First-principles data

Q: What does HSE06 give for the neutral point defect V_La (12-fold site) in La2Pt3Zn2 (P2_1/m) (28-atom cell, from the pure elements) (remark: doubtful: it includes the strain energy of another functional's geometry)?
A: The formation energy is 3.06 eV.

Task: estimate the EAM (force field) result for the Co5Ag3(100) surface (Imm2) (5.3 Å film).
Answer: surface energy 1.50 J/m2

Q: What does HSE06 give for the Mg3RuPd2Sn3(10-10) surface (P-62m) (6.6 Å film) (remark: doubtful: it includes the strain energy of another functional's geometry)?
A: The surface energy is 1.07 J/m2.

Q: What does HISS give for the neutral point defect Vac_Zn (next to 12 Zn) in VZn7 (Fm-3m) (32-atom cell)?
A: The density of states within about 0.4 eV of the Fermi level is 0.290 states/eV per atom, the spin polarisation near the Fermi level is -12.36 %, the net spin moment of the cell is 11.6 μB and the largest spin moment on one atom is 2.712 μB.

Task: estimate the HSE06 result for the point defect Tl_In in Ca2Au3InGa4 (P-4m2) (1 in 4).
Answer: substitution energy 0.58 eV

Task: estimate the HSE06 result for the Rh5Pt2(001) surface (I4/mmm) (13.4 Å film).
Answer: work function 5.61 eV

Task: estimate the HSE06 result for a neutral Sb vacancy (next to 1 Se and 5 Te) in a sheet of Sb6SeTe8 (30-atom cell).
Answer: calculated widest gap near the Fermi level 0.496 eV and calculated gap between filled and empty levels 0.000 eV

Task: estimate the AM05 result for the point defect Ru_Pb in rock-salt lead telluride (1 in 16) (remark: doubtful).
Answer: substitution energy 3.04 eV

Q: What does HSE06 give for the (100) surface of Ti5Sn (Cmmm) (8.0 Å film) (remark: doubtful: it includes the strain energy of another functional's geometry)?
A: The surface energy is 1.83 J/m2.

Q: What does LDA give for the point defect S_Br (site 1 of 3) in C6NH6Br3 (P2_1/m) (1 in 6) (remark: doubtful: it includes the strain energy of another functional's geometry)?
A: The substitution energy is 1.50 eV.

Task: estimate the HSE06 result for the neutral point defect V_Ti (15-fold site) in Ti5Pt3 (P6_3/mcm) (32-atom cell).
Answer: density of states within about 0.4 eV of the Fermi level 0.705 states/eV per atom

Q: What does r2SCAN give for a neutral V vacancy (site 1 of 8) in V2IrCoSi2 (Pm) (48-atom cell, from the pure elements)?
A: The formation energy is 4.40 eV.

Q: What does LDA give for Zr3Ti4NiSi8 (Pm)?
A: The density of states within about 0.4 eV of the Fermi level is 0.493 states/eV per atom.

Task: estimate the PBEsol result for a two-dimensional (2D) nanosheet of Li2ReBr6 (P-31m) (1 layer) (remark: not the ground state).
Answer: ionization energy 6.44 eV

Q: What does PBEsol give for NiPtTe10 (C2/m)?
A: The volume is 27.6 Å³/atom.

Task: estimate the PBEsol result for Fe6PtPdNi4 (P4mm).
Answer: density of states within about 0.4 eV of the Fermi level 0.804 states/eV per atom, spin polarisation near the Fermi level -43.16 %, shear modulus (Hill average) 105.6 GPa, Young's modulus (Hill average) 272.5 GPa, elastic constant C11 417.4 GPa and elastic constant C12 74.07 GPa

Task: estimate the r2SCAN result for Pt2NiAl3 (P-4m2).
Answer: lattice constant a 4.068 Å and lattice constant c 5.970 Å

Task: estimate the LDA result for LaYN2 (P4/mmm) (remark: doubtful: it includes the strain energy of another functional's geometry).
Answer: energy of mixing from LaN and YN in the Fm-3m structure 105.0 meV/atom

Task: estimate the r2SCAN result for Ba3Mg6Pt3AgAu2 (Fmm2).
Answer: calculated band gap 0.00 eV

Q: What does r2SCAN+D3(BJ)-ATM give for HfPtSe2Te2 (Cm)?
A: The formation energy is -0.81 eV/atom.

Task: estimate the r2SCAN+D3(BJ) result for the (10-11) surface of SrTiO3 (R-3) (17.8 Å film).
Answer: surface energy 0.97 J/m2

Task: estimate the PBEsol result for ScAu8Ag2 (C2/m).
Answer: formation energy -0.28 eV/atom

Task: estimate the PBEsol result for MoNiB2 (P2_1/m).
Answer: bulk modulus 308 GPa

Q: What does HISS give for the PbFCl-type NdSF(001) surface (6.8 Å film)?
A: The ionization energy is 7.53 eV.